Computed values

Calculations on a surface Si atom (bonded to 3 Si, and to C of the adsorbate; 1.4 Å below the adsorbate-free surface's top heavy atom) beside reacted AlEt3 (split into C4H10AlF (with F from the slab, on F) and C2H5 (on Si)) on Si(100)-(2×1):F with F–Si–Si–F dimers (surface coverage 0.85 nm⁻²) with PBEsol ΔSCF on r2SCAN+rVV10 geometries (remark: its lab check passed, but had no case like this; other products may be lower) yield a Si 2p3/2 core ionization energy (relative to the vacuum level of the surface with no adsorbate, calibrated using one experimental peak) of 105.68 eV and a ΔEB(Si 2p3/2) relative to the substrate line of 0.05 eV.
Calculations on a Si atom (in C2H6ClSi; bonded to 2 C and Cl, and to O of the surface) of reacted SiMe2Cl2 (split into C2H6ClSi (on Hf and O) and Cl (on Hf)) on bare (-111) surface of monoclinic HfO2 (surface coverage 0.76 nm⁻²) with HSE06 ΔSCF on r2SCAN+rVV10 geometries (remark: its lab check passed, but had no case like this; other products may be lower) yield a Si 2p3/2 core ionization energy (relative to the vacuum level of the surface with no adsorbate, calibrated using one experimental peak) of 107.29 eV.
With r2SCAN ΔSCF on r2SCAN+rVV10 geometries, we obtain for a surface Si atom (bonded to Si and 2 Ge, and to Cl and Ti of the adsorbate; 0.7 Å below the adsorbate-free surface's top heavy atom) beside reacted TiCl4 (split into Cl3Ti (on Ge and Si) and Cl (on Si)) on clean Si0.5Ge0.5(100)-p(2×2) with buckled dimers (surface coverage 0.82 nm⁻²) (remark: its lab check passed, but had no case like this; one random arrangement of the alloy; other products may be lower) a Si 2p3/2 core ionization energy (relative to the vacuum level of the surface with no adsorbate, calibrated using one experimental peak) of 105.06 eV, a ΔEB(Si 2p3/2) relative to the substrate line of 0.85 eV, an initial-state contribution to the substrate-referenced silicon 2p3/2 binding-energy shift of 0.77 eV and a final-state component of the Si 2p3/2 CLS (referenced to the substrate line) of 0.08 eV.
With HSE06 ΔSCF on r2SCAN+rVV10 geometries, we obtain for a Si atom (in SiH3; bonded to 3 H, and to O of the surface) of the adsorbed product of the step SiH3(NiPr2) → SiH3* + NiPr2* on bare (110) surface of rutile TiO2 (surface coverage 0.87 nm⁻²) (remark: its lab check passed, but had no case like this; the product may have lower forms) a Si 2p3/2 core ionization energy (relative to the vacuum level of the surface with no adsorbate, calibrated using one experimental peak) of 107.22 eV.
With HSE06 ΔSCF on r2SCAN+rVV10 geometries, we obtain for a surface Si atom (bonded to H and 3 N; 0.2 Å below the adsorbate-free surface's top heavy atom; one of 2 alike) beside reacted GeH4 (split into GeH3 (on N and Si) and H (on Si)) on clean β-Si3N4(0001) surface (surface coverage 0.67 nm⁻²) (remark: its lab check passed, but had no case like this; the surface is metastable, as it has a lower form; other products may be lower) a Si 2p3/2 core ionization energy (relative to the vacuum level of the surface with no adsorbate, calibrated using one experimental peak) of 107.17 eV and a ΔEB(Si 2p3/2) relative to the substrate line of 0.36 eV.
With PBEsol ΔSCF on r2SCAN+rVV10 geometries, we obtain for a Si atom (bonded to 2 H and 2 N, and to O of the surface) of intact adsorbed SiH2(NHtBu)2 on amorphous InGaZnO4 with 6.9 OH per nm² (coverage 0.43 per nm²) (remark: its lab check passed, but had no case like this; one small patch, and a learned potential made the glass; the surface is metastable, as it has a lower form; a bond of the surface opens) a Si 2p3/2 core ionization energy (relative to the vacuum level of the surface with no adsorbate, calibrated using one experimental peak) of 105.38 eV.
Calculations on a Si atom (in ClH2Si; bonded to 2 H and Cl, and to 2 Cu of the surface) of reacted SiH2Cl2 (split into ClH2Si (on Cu) and Cl (on Cu)) on clean (100) surface of copper (surface coverage 0.99 nm⁻²) with RPBE ΔSCF on r2SCAN+rVV10 geometries (remark: its lab check passed, but had no case like this; other products may be lower) yield a binding energy of the Si 2p3/2 photoemission line (zero at the Fermi level, calibrated using one measured line) of 100.41 eV.
With r2SCAN ΔSCF on r2SCAN+rVV10 geometries, we obtain for a Si atom (bonded to 4 Cl, and to 2 O of the surface) of intact adsorbed SiCl4 on AlN(10-10), with one OH on each top Al and one H on each top N (coverage 1.08 per nm²) (remark: its lab check passed, but had no case like this; the surface is metastable, as it has a lower form; at best metastable, as a reacted form is lower) a Si 2p3/2 core ionization energy (relative to the vacuum level of the surface with no adsorbate, calibrated using one experimental peak) of 108.05 eV.
Calculations on a surface Si atom (bonded to 4 Ni and Si, and to P of the adsorbate; 0.1 Å above the adsorbate-free surface's top heavy atom; one of 2 alike) beside intact adsorbed PCl3 on clean (010)-oriented NiSi surface (Pnma convention, b shorter than a and c) (surface coverage 0.89 nm⁻²) with RPBE ΔSCF on r2SCAN+rVV10 geometries (remark: its lab check passed, but had no case like this; the thin slab distorts; the surface is metastable, as it has a lower form; at best metastable, as a reacted form is lower) yield a binding energy of the Si 2p3/2 photoemission line (zero at the Fermi level, calibrated using one measured line) of 99.48 eV and a ΔEB(Si 2p3/2) relative to the substrate line of -0.20 eV.
With RPBE ΔSCF on r2SCAN+rVV10 geometries, we obtain for a Si atom (in a molecule with no bond to the surface; bonded to 3 Cl and Si; one of 2 alike) of intact adsorbed Si2Cl6 on clean (111) surface of iridium (surface coverage 0.98 nm⁻²) (remark: its lab check passed, but had no case like this; at best metastable, as a reacted form is lower; a charge-transfer final state, so the main line may lie higher) a binding energy of the Si 2p3/2 photoemission line (zero at the Fermi level, calibrated using one measured line) of 102.50 eV.
Calculations on a surface Si atom (bonded to 4 O, and to Cl of the adsorbate; 1.1 Å below the adsorbate-free surface's top heavy atom) beside intact adsorbed HfCp2Cl2 on dried a-SiO2 with strained, exposed Si atoms and 1.4 free OH groups per nm² (surface coverage 0.69 nm⁻²) with HSE06 ΔSCF on r2SCAN+rVV10 geometries (remark: its lab check passed, but had no case like this; one small patch, and a learned potential made the glass; the surface is metastable, as it has a lower form) yield a Si 2p3/2 core ionization energy (relative to the vacuum level of the surface with no adsorbate, calibrated using one experimental peak) of 109.18 eV and a ΔEB(Si 2p3/2) relative to the substrate line of 0.33 eV.
With r2SCAN ΔSCF on r2SCAN+rVV10 geometries, we obtain for a Si atom (bonded to 3 H and N) of intact adsorbed trisilylamine on structurally distorted (100)-oriented cubic TaN with a bare surface (surface coverage 0.65 nm⁻²) (remark: its lab check passed, but had no case like this; the thin slab distorts; the surface is metastable, as it has a lower form; the slab is probably too thin, so it may be 0.4 eV off; at best metastable, as a reacted form is lower; a bond of the surface opens) a binding energy of the Si 2p3/2 photoemission line (zero at the Fermi level, calibrated using one measured line) of 101.68 eV.
Calculations on a Si atom (in SiH3; bonded to 3 H, and to 3 W of the surface) of the adsorbed product of the step SiH3(NiPr2) → SiH3* + NiPr2* on W(110), with half a layer of O in threefold hollows (2×1) (coverage 0.88 per nm²) with RPBE ΔSCF on r2SCAN+rVV10 geometries (remark: its lab check passed, but had no case like this; the product may have lower forms) yield a binding energy of the Si 2p3/2 photoemission line (zero at the Fermi level, calibrated using one measured line) of 99.50 eV.
With r2SCAN ΔSCF on r2SCAN+rVV10 geometries, we obtain for a surface Si atom (bonded to 4 Ti and Si, and to Ru of the adsorbate; level with the adsorbate-free surface's top heavy atom) beside intact adsorbed RuCp2 on clean C54-TiSi2(001) (surface coverage 0.64 nm⁻²) (remark: its lab check passed, but had no case like this; the thin slab distorts; the surface is metastable, as it has a lower form; partly dissociated, with a bond stretched by over 18%; a bond of the surface opens) a binding energy of the Si 2p3/2 photoemission line (zero at the Fermi level, calibrated using one measured line) of 99.01 eV, a ΔEB(Si 2p3/2) relative to the substrate line of 0.04 eV, an initial-state contribution to the substrate-referenced silicon 2p3/2 binding-energy shift of -0.03 eV and a final-state component of the Si 2p3/2 CLS (referenced to the substrate line) of 0.07 eV.
Calculations on a Si atom (in H2ISi; bonded to 2 H and I, and to O of the surface) of reacted SiH2I2 (split into H2ISi (on O) and I (on In)) on adsorbate-free In2O3(111) in the bixbyite structure (surface coverage 0.56 nm⁻²) with HSE06 ΔSCF on r2SCAN+rVV10 geometries (remark: its lab check passed, but had no case like this; other products may be lower) yield a Si 2p3/2 core ionization energy (relative to the vacuum level of the surface with no adsorbate, calibrated using one experimental peak) of 107.50 eV.
With r2SCAN ΔSCF on r2SCAN+rVV10 geometries, we obtain for a Si atom (in Cl3Si; bonded to 3 Cl, and to Mg of the surface) of the adsorbed product of the step Si2Cl6 → SiCl3* + SiCl3* (SiCl3 = trichlorosilyl) on clean (100)-oriented MgO surface (surface coverage 0.71 nm⁻²) (remark: its lab check passed, but had no case like this; the product may have lower forms) a Si 2p3/2 core ionization energy (relative to the vacuum level of the surface with no adsorbate, calibrated using one experimental peak) of 105.69 eV.
With r2SCAN ΔSCF on r2SCAN+rVV10 geometries, we obtain for a Si atom (in Cl3Si; bonded to 3 Cl, and to 3 Pd of the surface) of reacted Si2Cl6 (split into Cl3Si (on Pd), 2 × Cl (on Pd) and ClSi (on Pd)) on clean (111) surface of palladium (surface coverage 0.95 nm⁻²) (remark: its lab check passed, but had no case like this; other products may be lower) a binding energy of the Si 2p3/2 photoemission line (zero at the Fermi level, calibrated using one measured line) of 101.08 eV.
With HSE06 ΔSCF on r2SCAN+rVV10 geometries, we obtain for a Si atom (bonded to 3 C and Cl) of intact adsorbed SiMe3Cl on clean (110)-oriented InP surface (surface coverage 0.68 nm⁻²) (remark: its lab check passed, but had no case like this) a Si 2p3/2 core ionization energy (relative to the vacuum level of the surface with no adsorbate, calibrated using one experimental peak) of 106.66 eV.
With r2SCAN ΔSCF on r2SCAN+rVV10 geometries, we obtain for a Si atom (in SiH3; bonded to 3 H, and to C of the surface) of reacted SiH4 (split into SiH3 (on C) and H (on C)) on clean, symmetrically dimerized (2×1) diamond(100) surface (surface coverage 0.99 nm⁻²) (remark: its lab check passed, but had no case like this; other products may be lower) a Si 2p3/2 core ionization energy (relative to the vacuum level of the surface with no adsorbate, calibrated using one experimental peak) of 105.93 eV.
Calculations on a Si atom (in Cl5Si2; bonded to 2 Cl and Si, and to As of the surface) of reacted Si2Cl6 (split into Cl5Si2 (on As) and Cl (on Ga)) on clean (110)-oriented In0.5Ga0.5As surface (surface coverage 0.69 nm⁻²) with PBEsol ΔSCF on r2SCAN+rVV10 geometries (remark: its lab check passed, but had no case like this; the alloy is an ordered stand-in; other products may be lower) yield a Si 2p3/2 core ionization energy (relative to the vacuum level of the surface with no adsorbate, calibrated using one experimental peak) of 106.72 eV.
With r2SCAN ΔSCF on r2SCAN+rVV10 geometries, we obtain for a Si atom (bonded to H and 3 Cl, and to O of the surface) of intact adsorbed SiHCl3 on bare (-111) surface of monoclinic ZrO2 (surface coverage 0.75 nm⁻²) (remark: its lab check passed, but had no case like this; at best metastable, as a reacted form is lower) a Si 2p3/2 core ionization energy (relative to the vacuum level of the surface with no adsorbate, calibrated using one experimental peak) of 108.03 eV.
Calculations on a Si atom (in ClH2Si; bonded to 2 H and Cl, and to O of the surface) of reacted SiH2Cl2 (split into ClH2Si (on O) and Cl (on Ta)) on amorphous Ta2O5 with a surface OH density of 4.7 nm⁻² (surface coverage 0.79 nm⁻²) with HSE06 ΔSCF on r2SCAN+rVV10 geometries (remark: its lab check passed, but had no case like this; one small patch, and a learned potential made the glass; the surface is metastable, as it has a lower form; other products may be lower) yield a Si 2p3/2 core ionization energy (relative to the vacuum level of the surface with no adsorbate, calibrated using one experimental peak) of 106.79 eV.
With PBEsol ΔSCF on r2SCAN+rVV10 geometries, we obtain for a Si atom (bonded to N and 3 C) of intact adsorbed SiMe3(NMe2) on bare zinc-blende ZnS(110) (coverage 0.82 per nm²) (remark: its lab check passed, but had no case like this) a Si 2p3/2 core ionization energy (relative to the vacuum level of the surface with no adsorbate, calibrated using one experimental peak) of 106.28 eV.
Calculations on a Si atom (in H7NSi3; bonded to 2 H and N, and to N of the surface; one of 2 alike) of reacted trisilylamine (split into H7NSi3 (on N) and 2 × H (on Ga)) on clean (10-10)-oriented GaN surface (surface coverage 1.01 nm⁻²) with HSE06 ΔSCF on r2SCAN+rVV10 geometries (remark: its lab check passed, but had no case like this; other products may be lower) yield a Si 2p3/2 core ionization energy (relative to the vacuum level of the surface with no adsorbate, calibrated using one experimental peak) of 106.57 eV.